Calculated properties

Within r2SCAN meta-GGA, Rb2KMg2F7 (No. 139) is found to have a per-atom electron population of the occupied Rb(4p) states of 6.0, a normalized first moment of the occupied Rb 4p projected density of states about the VBM of -6.91 eV, a per-atom electron population of the occupied K(3p) states of 6.0, a normalized first moment of the occupied K 3p projected density of states about the VBM of -9.24 eV, a per-atom electron population of the occupied F(2p) states of 5.8 and a normalized first moment of the occupied F 2p projected density of states about the VBM of -1.00 eV.
Within r2SCAN meta-GGA, Ba2Ga3Ge (No. 69) is found to have a formation energy per atom of -0.64 eV atom⁻¹.
Within r2SCAN meta-GGA, Au2PdGa (No. 69) is found to have a Re(ε) at 633 nm of -11 and an Im(ε) at 633 nm of 18.
Within r²SCAN+rVV10, Ga2ZrI6 (R-3) is found to have a Zr quadrupolar coupling magnitude of 1.54 MHz, a highest Zr NQR frequency of 0.461 MHz, a Vzz at the I nucleus of 9.43 ×10²¹ V/m², a (Vxx − Vyy)/Vzz at the I site of 0.13, an I quadrupolar coupling magnitude of 157 MHz and a highest I NQR frequency of 46.9 MHz.
Within r²SCAN+U, FeAsO4 (No. 2) is found to have an elastic tensor component C11 of 63.3 GPa, an elastic tensor component C12 of 37.0 GPa, an elastic tensor component C13 of 2.3 GPa, an elastic tensor component C22 of 112 GPa, an elastic tensor component C23 of 29.3 GPa and an elastic tensor component C33 of 139 GPa.
Within r²SCAN+U, Bi2Fe2O7 (No. 227) is found to have a per-atom electron population of the occupied Bi(6s) states of 1.8, a mean energy of the filled bismuth 6s states measured from the Fermi level of -8.13 eV, a per-atom electron population of the occupied Bi(6p) states of 1.2, a mean energy of the filled bismuth 6p states measured from the Fermi level of -4.14 eV, a per-atom electron population of the occupied Fe(3d) states of 5.6 and a mean energy of the filled iron 3d states measured from the Fermi level of -5.98 eV.
Within r²SCAN+U, NiAu2AlO6 (No. 15) is found to have an elastic tensor component C46 of 22.8 GPa.
KHgTlSe (No. 216) was studied in r²SCAN shifted to the HSE06 gap + SOC, where its direct contribution to the absorption coefficient at 589 nm equals 30 per μm and its ideal solar cell efficiency for a 0.5 μm thick absorber with direct absorption only equals 32.4 %.
Within r2SCAN meta-GGA, PrAuPb (No. 194) is found to have a ρ of 11.2 g/cc.
Within HSE06 hybrid DFT, PbHo2S4 (No. 62) (remark: 4f levels left out) is found to have a theoretical bandgap energy of 3.13 eV.
Sr22Nb10O47 (P1) was studied in HSE06 hybrid DFT, where its theoretical bandgap energy equals 4.14 eV.
Within r²SCAN+rVV10, Sn2GeS4 (No. 11) is found to have a NN Ge–S separation of 2.21 Å and a NN Sn–S separation of 2.57 Å.